DFT results

NiAlON (P4/nmm) was studied in r²SCAN, where its interband ε2 (3 eV) equals 5.4 and its interband ε2 (5 eV) equals 0.98.
Cu2GaTe2S (Cc) was studied in r²SCAN, where its states at the Fermi level per eV per atom of its element (Cu 3d) equals 0.41, its states at the Fermi level per eV per atom of its element (Ga 4s) equals 0.010, its states at the Fermi level per eV per atom of its element (Ga 4p) equals 0.046, its states at the Fermi level per eV per atom of its element (Te 5s) equals 0.010, its states at the Fermi level per eV per atom of its element (Te 5p) equals 0.62 and its states at the Fermi level per eV per atom of its element (S 3p) equals 0.34.